Relaxed structures from a DFT study of the reaction SiH2* → SiH* + H* (decomposition of an adsorbed fragment; the group's H moves to a surface Ge atom that is bonded to its site) bridging neighbouring atoms of two dimers in one row (Ge and Ge) on otherwise clean Ge(001)-2×1, strained by −3.0% in its plane

They can include metastable forms and reference structures, such as a clean host or a free molecule. Learned potentials proposed many of the starting structures, and made any amorphous part.

A slab (Ge112H34Si), relaxed in r2SCAN+rVV10 with the first 64 atoms held:
147
Lattice="15.5209 0 0 0 15.5209 0 0 0 25" pbc="T T F"
H 1.94 0.792 6
H 5.82 0.792 6
H 9.701 0.792 6
H 13.581 0.792 6
H 1.94 3.088 6
H 5.82 3.088 6
H 9.701 3.088 6
H 13.581 3.088 6
H 1.94 4.672 6
H 5.82 4.672 6
H 9.701 4.672 6
H 13.581 4.672 6
H 1.94 6.968 6
H 5.82 6.968 6
H 9.701 6.968 6
H 13.581 6.968 6
H 1.94 8.552 6
H 5.82 8.552 6
H 9.701 8.552 6
H 13.581 8.552 6
H 1.94 10.849 6
H 5.82 10.849 6
H 9.701 10.849 6
H 13.581 10.849 6
H 1.94 12.433 6
H 5.82 12.433 6
H 9.701 12.433 6
H 13.581 12.433 6
H 1.94 14.729 6
H 5.82 14.729 6
H 9.701 14.729 6
H 13.581 14.729 6
Ge 1.94 1.94 7.026
Ge 5.82 1.94 7.026
Ge 9.701 1.94 7.026
Ge 13.581 1.94 7.026
Ge 1.94 5.82 7.026
Ge 5.82 5.82 7.026
Ge 9.701 5.82 7.026
Ge 13.581 5.82 7.026
Ge 1.94 9.701 7.026
Ge 5.82 9.701 7.026
Ge 9.701 9.701 7.026
Ge 13.581 9.701 7.026
Ge 1.94 13.581 7.026
Ge 5.82 13.581 7.026
Ge 9.701 13.581 7.026
Ge 13.581 13.581 7.026
Ge 0 1.94 8.47
Ge 3.88 1.94 8.47
Ge 7.76 1.94 8.47
Ge 11.641 1.94 8.47
Ge 0 5.82 8.47
Ge 3.88 5.82 8.47
Ge 7.76 5.82 8.47
Ge 11.641 5.82 8.47
Ge 0 9.701 8.47
Ge 3.88 9.701 8.47
Ge 7.76 9.701 8.47
Ge 11.641 9.701 8.47
Ge 0 13.581 8.47
Ge 3.88 13.581 8.47
Ge 7.76 13.581 8.47
Ge 11.641 13.581 8.47
Ge 3.936 3.884 9.923
Ge 7.749 3.883 9.915
Ge 11.668 3.887 9.937
Ge 15.489 3.886 9.917
Ge 11.685 7.743 9.892
Ge 3.89 7.756 9.903
Ge 7.708 7.759 9.895
Ge 15.475 7.761 9.913
Ge 3.933 11.646 9.907
Ge 7.744 11.645 9.894
Ge 15.518 11.639 9.908
Ge 11.723 11.653 9.892
Ge 3.904 15.515 9.921
Ge 7.709 15.519 9.926
Ge 11.631 15.512 9.925
Ge 15.456 15.519 9.921
Ge 9.699 7.716 11.21
Ge 9.743 11.685 11.209
Ge 1.951 3.883 11.274
Ge 9.696 3.921 11.329
Ge 1.925 7.762 11.282
Ge 1.968 11.64 11.28
Ge 1.917 15.519 11.276
Ge 9.663 15.482 11.328
Ge 5.795 7.752 11.411
Ge 13.569 7.761 11.433
Ge 13.619 11.64 11.428
Ge 5.843 11.654 11.418
Ge 13.532 15.515 11.443
Ge 5.86 3.883 11.451
Ge 13.586 3.905 11.455
Ge 5.807 15.502 11.467
Ge 9.836 9.699 12.492
Ge 1.935 1.942 12.693
Ge 9.699 1.938 12.703
Ge 1.927 5.819 12.706
Ge 1.968 9.702 12.71
Ge 1.923 13.582 12.706
Ge 9.683 5.874 12.766
Ge 9.629 13.523 12.76
Ge 5.823 1.939 12.942
Ge 13.572 1.945 12.932
Ge 5.824 5.841 12.94
Ge 5.825 9.699 12.875
Ge 13.577 9.703 12.941
Ge 13.548 13.565 12.943
Ge 13.532 5.844 12.977
Ge 5.841 13.553 12.977
Ge 7.981 9.703 13.95
Ge 11.515 9.705 14.221
Ge 0.068 1.813 14.303
Ge 7.842 1.78 14.32
Ge 3.8 2.074 14.305
Ge 11.562 2.107 14.312
Ge 3.804 5.682 14.304
Ge 0.053 5.979 14.315
Ge 11.509 6.025 14.35
Ge 0.081 9.571 14.3
Ge 3.849 9.837 14.318
Ge 11.528 13.318 14.305
Ge 3.799 13.432 14.31
Ge 0.047 13.72 14.314
Ge 7.804 5.992 14.398
Ge 7.828 13.495 14.438
Ge 0.97 3.897 15.126
Ge 2.913 7.765 15.13
Ge 0.981 11.647 15.131
Ge 2.89 15.514 15.123
Ge 10.605 15.481 15.111
Ge 8.794 3.882 15.174
Ge 8.606 8.031 15.662
Ge 8.551 11.4 15.654
Ge 0.522 0.008 15.976
Ge 3.339 3.88 15.976
Ge 11.142 3.989 15.97
Ge 0.545 7.778 15.984
Ge 11.117 7.904 16.042
Ge 3.351 11.638 15.987
Ge 8.288 15.463 15.991
Ge 11.065 11.483 16.056
H 6.033 9.672 16.8
Si 7.502 9.702 17.061
H 7.717 9.706 18.537

A slab (Ge112H36Si), relaxed in r2SCAN+rVV10 with the first 64 atoms held:
149
Lattice="15.5209 0 0 0 15.5209 0 0 0 25" pbc="T T F"
H 1.94 0.792 6
H 5.82 0.792 6
H 9.701 0.792 6
H 13.581 0.792 6
H 1.94 3.088 6
H 5.82 3.088 6
H 9.701 3.088 6
H 13.581 3.088 6
H 1.94 4.672 6
H 5.82 4.672 6
H 9.701 4.672 6
H 13.581 4.672 6
H 1.94 6.968 6
H 5.82 6.968 6
H 9.701 6.968 6
H 13.581 6.968 6
H 1.94 8.552 6
H 5.82 8.552 6
H 9.701 8.552 6
H 13.581 8.552 6
H 1.94 10.849 6
H 5.82 10.849 6
H 9.701 10.849 6
H 13.581 10.849 6
H 1.94 12.433 6
H 5.82 12.433 6
H 9.701 12.433 6
H 13.581 12.433 6
H 1.94 14.729 6
H 5.82 14.729 6
H 9.701 14.729 6
H 13.581 14.729 6
Ge 1.94 1.94 7.026
Ge 5.82 1.94 7.026
Ge 9.701 1.94 7.026
Ge 13.581 1.94 7.026
Ge 1.94 5.82 7.026
Ge 5.82 5.82 7.026
Ge 9.701 5.82 7.026
Ge 13.581 5.82 7.026
Ge 1.94 9.701 7.026
Ge 5.82 9.701 7.026
Ge 9.701 9.701 7.026
Ge 13.581 9.701 7.026
Ge 1.94 13.581 7.026
Ge 5.82 13.581 7.026
Ge 9.701 13.581 7.026
Ge 13.581 13.581 7.026
Ge 0 1.94 8.47
Ge 3.88 1.94 8.47
Ge 7.76 1.94 8.47
Ge 11.641 1.94 8.47
Ge 0 5.82 8.47
Ge 3.88 5.82 8.47
Ge 7.76 5.82 8.47
Ge 11.641 5.82 8.47
Ge 0 9.701 8.47
Ge 3.88 9.701 8.47
Ge 7.76 9.701 8.47
Ge 11.641 9.701 8.47
Ge 0 13.581 8.47
Ge 3.88 13.581 8.47
Ge 7.76 13.581 8.47
Ge 11.641 13.581 8.47
Ge 7.707 -0.001 9.924
Ge 15.459 0 9.916
Ge 3.933 3.884 9.922
Ge 7.742 3.88 9.911
Ge 11.669 3.887 9.933
Ge 15.486 3.882 9.913
Ge 11.68 7.744 9.891
Ge 3.889 7.753 9.899
Ge 7.714 7.757 9.904
Ge 15.472 7.758 9.913
Ge 3.933 11.649 9.905
Ge 7.746 11.645 9.9
Ge 15.517 11.643 9.906
Ge 11.716 11.655 9.891
Ge 3.904 15.517 9.917
Ge 11.634 15.515 9.919
Ge 9.705 7.71 11.233
Ge 9.744 11.681 11.226
Ge 1.917 0.002 11.272
Ge 1.947 3.881 11.272
Ge 9.689 3.902 11.319
Ge 1.924 7.761 11.278
Ge 1.968 11.643 11.279
Ge 9.666 15.489 11.318
Ge 13.54 0.005 11.436
Ge 5.853 3.882 11.448
Ge 5.791 7.749 11.407
Ge 13.564 7.746 11.433
Ge 13.616 11.645 11.422
Ge 5.84 11.665 11.416
Ge 13.588 3.891 11.451
Ge 5.802 15.511 11.461
Ge 9.839 9.698 12.515
Ge 1.933 1.942 12.696
Ge 9.694 1.934 12.709
Ge 1.919 5.818 12.7
Ge 1.979 9.702 12.704
Ge 1.926 13.585 12.701
Ge 9.662 5.841 12.762
Ge 5.81 9.701 12.843
Ge 9.624 13.543 12.752
Ge 5.816 1.942 12.936
Ge 13.568 1.941 12.929
Ge 5.807 5.836 12.933
Ge 13.632 9.702 12.89
Ge 13.578 13.578 12.914
Ge 13.539 5.825 12.954
Ge 5.838 13.57 12.964
Ge 7.952 9.717 13.932
Ge 11.586 9.696 14.186
Ge 0.063 1.81 14.302
Ge 7.831 1.807 14.318
Ge 3.799 2.081 14.308
Ge 11.562 2.09 14.325
Ge 3.792 5.683 14.3
Ge 11.505 5.739 14.334
Ge 0.048 5.97 14.311
Ge 0.098 9.571 14.297
Ge 3.858 9.843 14.314
Ge 3.801 13.447 14.302
Ge 11.549 13.539 14.28
Ge 0.057 13.726 14.314
Ge 7.773 5.934 14.409
Ge 7.821 13.62 14.428
Ge 2.891 0.001 15.128
Ge 0.966 3.892 15.124
Ge 2.915 7.772 15.12
Ge 0.989 11.651 15.123
Ge 10.604 0.043 15.174
Ge 8.773 3.866 15.202
Ge 10.96 7.788 15.522
Ge 10.885 11.573 15.539
Ge 8.482 8.007 15.581
Ge 8.399 11.466 15.56
Ge 0.522 0.012 15.978
Ge 3.335 3.885 15.977
Ge 11.148 3.904 15.991
Ge 0.545 7.774 15.975
Ge 3.359 11.649 15.976
Ge 8.247 15.518 16.013
H 11.532 7.876 16.948
H 11.509 11.545 16.944
H 6.145 9.689 17.002
Si 7.634 9.723 17.089
H 8.021 9.727 18.528

A slab (Ge112H34Si), relaxed in r2SCAN+rVV10 with the first 64 atoms held:
147
Lattice="15.5209 0 0 0 15.5209 0 0 0 25" pbc="T T F"
H 1.94 0.792 6
H 5.82 0.792 6
H 9.701 0.792 6
H 13.581 0.792 6
H 1.94 3.088 6
H 5.82 3.088 6
H 9.701 3.088 6
H 13.581 3.088 6
H 1.94 4.672 6
H 5.82 4.672 6
H 9.701 4.672 6
H 13.581 4.672 6
H 1.94 6.968 6
H 5.82 6.968 6
H 9.701 6.968 6
H 13.581 6.968 6
H 1.94 8.552 6
H 5.82 8.552 6
H 9.701 8.552 6
H 13.581 8.552 6
H 1.94 10.849 6
H 5.82 10.849 6
H 9.701 10.849 6
H 13.581 10.849 6
H 1.94 12.433 6
H 5.82 12.433 6
H 9.701 12.433 6
H 13.581 12.433 6
H 1.94 14.729 6
H 5.82 14.729 6
H 9.701 14.729 6
H 13.581 14.729 6
Ge 1.94 1.94 7.026
Ge 5.82 1.94 7.026
Ge 9.701 1.94 7.026
Ge 13.581 1.94 7.026
Ge 1.94 5.82 7.026
Ge 5.82 5.82 7.026
Ge 9.701 5.82 7.026
Ge 13.581 5.82 7.026
Ge 1.94 9.701 7.026
Ge 5.82 9.701 7.026
Ge 9.701 9.701 7.026
Ge 13.581 9.701 7.026
Ge 1.94 13.581 7.026
Ge 5.82 13.581 7.026
Ge 9.701 13.581 7.026
Ge 13.581 13.581 7.026
Ge 0 1.94 8.47
Ge 3.88 1.94 8.47
Ge 7.76 1.94 8.47
Ge 11.641 1.94 8.47
Ge 0 5.82 8.47
Ge 3.88 5.82 8.47
Ge 7.76 5.82 8.47
Ge 11.641 5.82 8.47
Ge 0 9.701 8.47
Ge 3.88 9.701 8.47
Ge 7.76 9.701 8.47
Ge 11.641 9.701 8.47
Ge 0 13.581 8.47
Ge 3.88 13.581 8.47
Ge 7.76 13.581 8.47
Ge 11.641 13.581 8.47
Ge 3.906 -0.001 9.913
Ge 15.469 0.002 9.91
Ge 3.935 3.885 9.922
Ge 7.749 3.88 9.919
Ge 11.666 3.888 9.937
Ge 15.483 3.882 9.916
Ge 11.68 7.745 9.897
Ge 3.886 7.752 9.899
Ge 7.716 7.762 9.908
Ge 15.472 7.757 9.91
Ge 3.93 11.648 9.905
Ge 7.739 11.642 9.902
Ge 15.514 11.64 9.906
Ge 11.714 11.656 9.888
Ge 7.711 15.517 9.924
Ge 11.645 15.513 9.914
Ge 9.705 7.694 11.245
Ge 9.743 11.67 11.225
Ge 1.923 0.003 11.271
Ge 1.948 3.88 11.27
Ge 9.695 3.915 11.338
Ge 1.921 7.758 11.278
Ge 1.964 11.637 11.278
Ge 9.679 15.496 11.311
Ge 13.551 0.016 11.425
Ge 5.786 7.741 11.405
Ge 13.571 7.732 11.432
Ge 13.608 11.633 11.42
Ge 5.835 11.661 11.421
Ge 5.801 0.002 11.456
Ge 5.855 3.892 11.451
Ge 13.583 3.901 11.457
Ge 9.824 9.697 12.54
Ge 1.937 1.941 12.697
Ge 9.698 1.93 12.713
Ge 1.917 5.815 12.7
Ge 1.97 9.698 12.706
Ge 9.59 13.533 12.744
Ge 1.919 13.583 12.692
Ge 9.669 5.849 12.804
Ge 5.791 9.69 12.844
Ge 13.574 1.943 12.926
Ge 5.818 1.951 12.936
Ge 5.822 5.841 12.945
Ge 13.613 9.692 12.888
Ge 5.811 13.58 12.95
Ge 13.6 13.582 12.884
Ge 13.506 5.824 12.976
Ge 7.924 9.682 13.953
Ge 11.615 9.433 14.247
Ge 0.067 1.813 14.302
Ge 7.838 1.854 14.314
Ge 3.804 2.095 14.312
Ge 11.572 2.11 14.33
Ge 3.793 5.695 14.295
Ge 0.037 5.968 14.302
Ge 0.082 9.559 14.294
Ge 3.845 9.844 14.319
Ge 3.784 13.456 14.296
Ge 11.578 13.587 14.262
Ge 0.057 13.724 14.311
Ge 11.493 5.88 14.393
Ge 7.78 13.661 14.417
Ge 7.767 5.997 14.457
Ge 2.887 0.016 15.124
Ge 0.966 3.898 15.123
Ge 2.902 7.774 15.126
Ge 10.714 11.502 15.08
Ge 0.972 11.64 15.117
Ge 10.557 0.073 15.157
Ge 8.789 3.921 15.198
Ge 8.619 8.03 15.617
Ge 8.28 11.492 15.556
Ge 0.518 0.012 15.976
Ge 8.209 0.027 16.009
Ge 3.335 3.899 15.976
Ge 11.153 3.945 15.961
Ge 0.53 7.764 15.974
Ge 11.15 7.763 16.012
Ge 3.343 11.657 15.972
H 6.136 9.699 17.015
Si 7.627 9.695 17.096
H 8.013 9.798 18.532

A slab (Ge112H34Si), relaxed in r2SCAN+rVV10 with the first 64 atoms held:
147
Lattice="15.5209 0 0 0 15.5209 0 0 0 25" pbc="T T F"
H 1.94 0.792 6
H 5.82 0.792 6
H 9.701 0.792 6
H 13.581 0.792 6
H 1.94 3.088 6
H 5.82 3.088 6
H 9.701 3.088 6
H 13.581 3.088 6
H 1.94 4.672 6
H 5.82 4.672 6
H 9.701 4.672 6
H 13.581 4.672 6
H 1.94 6.968 6
H 5.82 6.968 6
H 9.701 6.968 6
H 13.581 6.968 6
H 1.94 8.552 6
H 5.82 8.552 6
H 9.701 8.552 6
H 13.581 8.552 6
H 1.94 10.849 6
H 5.82 10.849 6
H 9.701 10.849 6
H 13.581 10.849 6
H 1.94 12.433 6
H 5.82 12.433 6
H 9.701 12.433 6
H 13.581 12.433 6
H 1.94 14.729 6
H 5.82 14.729 6
H 9.701 14.729 6
H 13.581 14.729 6
Ge 1.94 1.94 7.026
Ge 5.82 1.94 7.026
Ge 9.701 1.94 7.026
Ge 13.581 1.94 7.026
Ge 1.94 5.82 7.026
Ge 5.82 5.82 7.026
Ge 9.701 5.82 7.026
Ge 13.581 5.82 7.026
Ge 1.94 9.701 7.026
Ge 5.82 9.701 7.026
Ge 9.701 9.701 7.026
Ge 13.581 9.701 7.026
Ge 1.94 13.581 7.026
Ge 5.82 13.581 7.026
Ge 9.701 13.581 7.026
Ge 13.581 13.581 7.026
Ge 0 1.94 8.47
Ge 3.88 1.94 8.47
Ge 7.76 1.94 8.47
Ge 11.641 1.94 8.47
Ge 0 5.82 8.47
Ge 3.88 5.82 8.47
Ge 7.76 5.82 8.47
Ge 11.641 5.82 8.47
Ge 0 9.701 8.47
Ge 3.88 9.701 8.47
Ge 7.76 9.701 8.47
Ge 11.641 9.701 8.47
Ge 0 13.581 8.47
Ge 3.88 13.581 8.47
Ge 7.76 13.581 8.47
Ge 11.641 13.581 8.47
Ge 15.45 -0.001 9.918
Ge 3.931 3.881 9.918
Ge 7.74 3.886 9.914
Ge 11.675 3.887 9.929
Ge 15.494 3.88 9.906
Ge 11.686 7.743 9.886
Ge 3.891 7.754 9.898
Ge 7.711 7.76 9.908
Ge 15.473 7.759 9.913
Ge -0.001 11.643 9.904
Ge 3.935 11.649 9.905
Ge 7.752 11.643 9.905
Ge 11.725 11.655 9.894
Ge 3.899 15.516 9.918
Ge 7.705 15.519 9.928
Ge 11.626 15.515 9.926
Ge 9.714 7.726 11.227
Ge 9.755 11.701 11.232
Ge 1.948 3.878 11.272
Ge 9.698 3.894 11.315
Ge 1.926 7.763 11.277
Ge 1.97 11.643 11.277
Ge 1.911 15.518 11.272
Ge 9.657 15.48 11.332
Ge 5.846 3.872 11.445
Ge 13.598 3.874 11.439
Ge 5.788 7.755 11.412
Ge 13.561 7.758 11.432
Ge 5.839 11.671 11.415
Ge 13.628 11.656 11.424
Ge 13.531 15.513 11.442
Ge 5.796 15.498 11.462
Ge 9.833 9.706 12.527
Ge 1.928 1.938 12.695
Ge 9.691 1.939 12.716
Ge 1.914 5.818 12.694
Ge 1.972 9.702 12.703
Ge 1.919 13.582 12.704
Ge 9.63 5.861 12.756
Ge 5.797 9.711 12.848
Ge 9.627 13.54 12.789
Ge 5.806 1.93 12.932
Ge 13.563 1.935 12.928
Ge 5.779 5.827 12.919
Ge 13.566 5.817 12.921
Ge 13.612 9.709 12.892
Ge 13.54 13.577 12.935
Ge 5.845 13.562 12.98
Ge 7.937 9.742 13.939
Ge 11.602 9.929 14.244
Ge 0.056 1.803 14.302
Ge 7.812 1.752 14.317
Ge 3.793 2.075 14.307
Ge 11.555 2.056 14.324
Ge 3.778 5.684 14.302
Ge 11.547 5.67 14.312
Ge 0.05 5.967 14.311
Ge 0.088 9.578 14.287
Ge 3.847 9.851 14.32
Ge 3.798 13.442 14.302
Ge 11.539 13.4 14.338
Ge 0.04 13.724 14.306
Ge 7.737 5.892 14.391
Ge 7.82 13.554 14.458
Ge 0.962 3.883 15.12
Ge 2.906 7.777 15.118
Ge 10.814 7.825 15.085
Ge 0.975 11.656 15.126
Ge 2.884 15.516 15.124
Ge 10.643 15.489 15.137
Ge 8.729 3.818 15.184
Ge 8.391 7.976 15.568
Ge 8.551 11.436 15.579
Ge 0.516 0.003 15.975
Ge 3.33 3.881 15.975
Ge 11.108 3.87 15.992
Ge 0.534 7.781 15.967
Ge 11.088 11.594 16.014
Ge 3.344 11.652 15.983
Ge 8.291 15.479 15.999
H 6.137 9.665 16.964
Si 7.623 9.748 17.074
H 7.986 9.653 18.517

A slab (Ge112H36Si), relaxed in r2SCAN+rVV10 with the first 64 atoms held:
149
Lattice="15.5209 0 0 0 15.5209 0 0 0 25" pbc="T T F"
H 1.94 0.792 6
H 5.82 0.792 6
H 9.701 0.792 6
H 13.581 0.792 6
H 1.94 3.088 6
H 5.82 3.088 6
H 9.701 3.088 6
H 13.581 3.088 6
H 1.94 4.672 6
H 5.82 4.672 6
H 9.701 4.672 6
H 13.581 4.672 6
H 1.94 6.968 6
H 5.82 6.968 6
H 9.701 6.968 6
H 13.581 6.968 6
H 1.94 8.552 6
H 5.82 8.552 6
H 9.701 8.552 6
H 13.581 8.552 6
H 1.94 10.849 6
H 5.82 10.849 6
H 9.701 10.849 6
H 13.581 10.849 6
H 1.94 12.433 6
H 5.82 12.433 6
H 9.701 12.433 6
H 13.581 12.433 6
H 1.94 14.729 6
H 5.82 14.729 6
H 9.701 14.729 6
H 13.581 14.729 6
Ge 1.94 1.94 7.026
Ge 5.82 1.94 7.026
Ge 9.701 1.94 7.026
Ge 13.581 1.94 7.026
Ge 1.94 5.82 7.026
Ge 5.82 5.82 7.026
Ge 9.701 5.82 7.026
Ge 13.581 5.82 7.026
Ge 1.94 9.701 7.026
Ge 5.82 9.701 7.026
Ge 9.701 9.701 7.026
Ge 13.581 9.701 7.026
Ge 1.94 13.581 7.026
Ge 5.82 13.581 7.026
Ge 9.701 13.581 7.026
Ge 13.581 13.581 7.026
Ge 0 1.94 8.47
Ge 3.88 1.94 8.47
Ge 7.76 1.94 8.47
Ge 11.641 1.94 8.47
Ge 0 5.82 8.47
Ge 3.88 5.82 8.47
Ge 7.76 5.82 8.47
Ge 11.641 5.82 8.47
Ge 0 9.701 8.47
Ge 3.88 9.701 8.47
Ge 7.76 9.701 8.47
Ge 11.641 9.701 8.47
Ge 0 13.581 8.47
Ge 3.88 13.581 8.47
Ge 7.76 13.581 8.47
Ge 11.641 13.581 8.47
Ge 7.707 0 9.924
Ge 15.459 0 9.916
Ge 3.933 3.883 9.921
Ge 7.742 3.88 9.912
Ge 11.668 3.887 9.933
Ge 15.486 3.882 9.912
Ge 11.679 7.744 9.891
Ge 3.889 7.753 9.899
Ge 7.714 7.758 9.904
Ge 15.472 7.758 9.913
Ge 3.933 11.649 9.905
Ge 7.746 11.645 9.9
Ge 15.517 11.642 9.906
Ge 11.716 11.655 9.891
Ge 3.904 15.517 9.917
Ge 11.635 15.515 9.919
Ge 9.704 7.71 11.234
Ge 9.743 11.68 11.226
Ge 1.918 0 11.272
Ge 1.947 3.879 11.271
Ge 9.689 3.902 11.319
Ge 1.924 7.76 11.278
Ge 1.968 11.64 11.279
Ge 9.666 15.489 11.317
Ge 13.54 0.005 11.436
Ge 5.853 3.883 11.448
Ge 5.791 7.749 11.407
Ge 13.564 7.746 11.433
Ge 13.616 11.645 11.422
Ge 5.84 11.666 11.416
Ge 13.588 3.891 11.451
Ge 5.802 15.512 11.46
Ge 9.838 9.697 12.516
Ge 1.934 1.94 12.697
Ge 9.694 1.933 12.709
Ge 1.918 5.816 12.698
Ge 1.981 9.699 12.707
Ge 1.925 13.582 12.7
Ge 9.66 5.841 12.763
Ge 5.811 9.701 12.844
Ge 9.623 13.543 12.751
Ge 5.816 1.943 12.936
Ge 13.569 1.941 12.929
Ge 5.807 5.837 12.933
Ge 13.632 9.703 12.891
Ge 13.578 13.579 12.914
Ge 13.538 5.825 12.953
Ge 5.838 13.571 12.964
Ge 7.952 9.718 13.934
Ge 11.586 9.697 14.186
Ge 0.063 1.81 14.303
Ge 7.831 1.809 14.317
Ge 3.801 2.086 14.309
Ge 11.562 2.092 14.325
Ge 3.79 5.687 14.297
Ge 11.505 5.741 14.333
Ge 0.048 5.971 14.31
Ge 0.099 9.571 14.297
Ge 3.861 9.847 14.318
Ge 3.8 13.45 14.299
Ge 11.547 13.541 14.277
Ge 0.057 13.725 14.314
Ge 7.771 5.936 14.412
Ge 7.821 13.622 14.428
Ge 2.892 0.005 15.126
Ge 0.965 3.893 15.123
Ge 2.914 7.775 15.12
Ge 0.989 11.651 15.125
Ge 10.604 0.045 15.174
Ge 8.774 3.868 15.2
Ge 10.959 7.79 15.522
Ge 10.886 11.575 15.537
Ge 8.481 8.01 15.583
Ge 8.4 11.467 15.561
Ge 0.523 0.012 15.977
Ge 8.246 -0.001 16.013
Ge 3.335 3.89 15.976
Ge 11.149 3.906 15.991
Ge 0.545 7.773 15.974
Ge 3.36 11.655 15.977
H 11.53 7.876 16.948
H 11.506 11.547 16.943
H 6.167 9.697 17.065
Si 7.657 9.727 17.104
H 8.091 9.73 18.53

A slab (Ge112H34Si), relaxed in r2SCAN+rVV10 with the first 64 atoms held:
147
Lattice="15.5209 0 0 0 15.5209 0 0 0 25" pbc="T T F"
H 1.94 0.792 6
H 5.82 0.792 6
H 9.701 0.792 6
H 13.581 0.792 6
H 1.94 3.088 6
H 5.82 3.088 6
H 9.701 3.088 6
H 13.581 3.088 6
H 1.94 4.672 6
H 5.82 4.672 6
H 9.701 4.672 6
H 13.581 4.672 6
H 1.94 6.968 6
H 5.82 6.968 6
H 9.701 6.968 6
H 13.581 6.968 6
H 1.94 8.552 6
H 5.82 8.552 6
H 9.701 8.552 6
H 13.581 8.552 6
H 1.94 10.849 6
H 5.82 10.849 6
H 9.701 10.849 6
H 13.581 10.849 6
H 1.94 12.433 6
H 5.82 12.433 6
H 9.701 12.433 6
H 13.581 12.433 6
H 1.94 14.729 6
H 5.82 14.729 6
H 9.701 14.729 6
H 13.581 14.729 6
Ge 1.94 1.94 7.026
Ge 5.82 1.94 7.026
Ge 9.701 1.94 7.026
Ge 13.581 1.94 7.026
Ge 1.94 5.82 7.026
Ge 5.82 5.82 7.026
Ge 9.701 5.82 7.026
Ge 13.581 5.82 7.026
Ge 1.94 9.701 7.026
Ge 5.82 9.701 7.026
Ge 9.701 9.701 7.026
Ge 13.581 9.701 7.026
Ge 1.94 13.581 7.026
Ge 5.82 13.581 7.026
Ge 9.701 13.581 7.026
Ge 13.581 13.581 7.026
Ge 0 1.94 8.47
Ge 3.88 1.94 8.47
Ge 7.76 1.94 8.47
Ge 11.641 1.94 8.47
Ge 0 5.82 8.47
Ge 3.88 5.82 8.47
Ge 7.76 5.82 8.47
Ge 11.641 5.82 8.47
Ge 0 9.701 8.47
Ge 3.88 9.701 8.47
Ge 7.76 9.701 8.47
Ge 11.641 9.701 8.47
Ge 0 13.581 8.47
Ge 3.88 13.581 8.47
Ge 7.76 13.581 8.47
Ge 11.641 13.581 8.47
Ge 7.709 -0.002 9.925
Ge 15.461 0.001 9.914
Ge 3.932 3.883 9.921
Ge 7.74 3.88 9.91
Ge 11.669 3.887 9.932
Ge 15.488 3.882 9.911
Ge 11.678 7.745 9.893
Ge 3.886 7.752 9.896
Ge 7.717 7.759 9.907
Ge 15.47 7.759 9.914
Ge 3.932 11.649 9.904
Ge 7.748 11.645 9.904
Ge 15.517 11.641 9.907
Ge 11.717 11.656 9.892
Ge 3.904 15.518 9.916
Ge 11.633 15.514 9.921
Ge 9.707 7.716 11.243
Ge 9.748 11.683 11.233
Ge 1.947 3.878 11.272
Ge 9.688 3.901 11.314
Ge 1.923 7.759 11.278
Ge 1.968 11.637 11.279
Ge 1.918 15.519 11.272
Ge 9.666 15.484 11.325
Ge 13.542 0.009 11.431
Ge 5.851 3.881 11.447
Ge 13.59 3.891 11.448
Ge 5.787 7.745 11.4
Ge 13.561 7.747 11.436
Ge 13.617 11.644 11.424
Ge 5.839 11.666 11.415
Ge 5.801 15.513 11.458
Ge 9.84 9.707 12.533
Ge 1.935 1.938 12.696
Ge 9.697 1.936 12.708
Ge 1.918 5.815 12.698
Ge 1.98 9.696 12.707
Ge 1.925 13.58 12.699
Ge 9.662 5.839 12.759
Ge 5.8 9.696 12.833
Ge 9.615 13.533 12.769
Ge 5.816 1.942 12.935
Ge 13.571 1.944 12.927
Ge 5.802 5.834 12.928
Ge 13.625 9.702 12.897
Ge 13.583 13.583 12.907
Ge 13.54 5.824 12.953
Ge 5.834 13.573 12.962
Ge 7.935 9.715 13.927
Ge 11.591 9.722 14.225
Ge 0.064 1.811 14.301
Ge 7.832 1.805 14.315
Ge 3.802 2.086 14.309
Ge 11.566 2.096 14.322
Ge 3.789 5.689 14.297
Ge 11.506 5.735 14.33
Ge 0.048 5.972 14.311
Ge 0.097 9.57 14.297
Ge 3.861 9.846 14.319
Ge 3.799 13.45 14.299
Ge 11.565 13.527 14.282
Ge 0.057 13.725 14.312
Ge 7.769 5.929 14.401
Ge 7.805 13.627 14.438
Ge 2.89 0.006 15.125
Ge 0.966 3.893 15.122
Ge 2.914 7.777 15.123
Ge 0.987 11.65 15.125
Ge 10.618 0.04 15.152
Ge 8.774 3.864 15.198
Ge 10.963 7.784 15.521
Ge 8.465 8.005 15.568
Ge 8.342 11.459 15.564
Ge 10.888 11.596 15.611
Ge 0.521 0.012 15.976
Ge 8.265 0.003 16.014
Ge 3.335 3.891 15.976
Ge 11.148 3.906 15.993
Ge 0.543 7.774 15.976
Ge 3.361 11.653 15.977
H 11.51 7.847 16.957
Si 7.658 9.709 17.089
H 8.126 9.72 18.515
